monoclinic HfO2 (P21/c), Ta on Hf's site; r²SCAN with HSE06 band edges (remark: this method missed its lab check on levels); E$_{ZPL}$ (hole capture, initial charge 0) 4.48 eV; reorganization energy for hole capture by the q = 0 defect 0.84 eV; average phonon energy for hole capture in charge state 0 79 meV; lower bound on the Huang–Rhys factor S for hole capture in charge state 0 10.7; classical barrier ΔE$_{b}$ for non-radiative hole capture in the 0 charge state 3.95 eV; emission linewidth at room temperature for hole capture by the 0 charge state 0.63 eV
zinc-blende Ge$_{0.5}$Si$_{0.5}$, Ba$_{\mathrm{Ge}}$ center; HSE06 (remark: not converged with the cell's size); zero-phonon line for electron capture in charge state 0 0.60 eV; reorganization energy for electron capture by the q = 0 defect 0.21 eV; mean phonon energy E$_{ph}$ for capture of an electron by the 0 charge state 21 meV; classical electron capture barrier ΔE$_{b}$ (initial charge 0) 0.17 eV; luminescence band maximum for radiative capture of an electron by the defect with charge 0 0.38 eV; full width at half maximum of the emission band at room temperature for electron capture at charge 0 0.25 eV
Si2ON2 (Cmc21), interstitial Ta; r²SCAN with HSE06 band edges (remark: a lower state may be missing); E$_{ZPL}$ (hole capture, initial charge 0) 3.48 eV; reorganization energy for hole capture by the q = 0 defect 1.30 eV; average phonon energy for hole capture in charge state 0 65 meV; classical barrier ΔE$_{b}$ for non-radiative hole capture in the 0 charge state 0.92 eV; emission linewidth at room temperature for hole capture by the 0 charge state 0.74 eV
t-ZrO$_{2}$, Fe$_{\mathrm{i}}$ center; r²SCAN with HSE06 band edges (remark: a lower state may be missing); zero-phonon line for electron capture in charge state +3 3.06 eV; reorganization energy for electron capture by the q = +3 defect 0.91 eV; mean phonon energy E$_{ph}$ for capture of an electron by the +3 charge state 67 meV; lower limit of the Huang-Rhys parameter for electron capture at q = +3 13.7; classical electron capture barrier ΔE$_{b}$ (initial charge +3) 1.26 eV; full width at half maximum of the emission band at room temperature for electron capture at charge +3 0.63 eV
Al7BN8 (Cm), Hf on Al's site, an ordered alloy, on the 4b site with 4 N neighbours at a mean 1.90 Å; r²SCAN with HSE06 band edges (remark: a lower state may be missing; this method missed its lab check on levels); E$_{ZPL}$ (hole capture, initial charge 0) 3.84 eV; reorganization energy for hole capture by the q = 0 defect 1.18 eV; average phonon energy for hole capture in charge state 0 79 meV; lower bound on the Huang–Rhys factor S for hole capture in charge state 0 14.9; classical barrier ΔE$_{b}$ for non-radiative hole capture in the 0 charge state 1.50 eV; emission linewidth at room temperature for hole capture by the 0 charge state 0.76 eV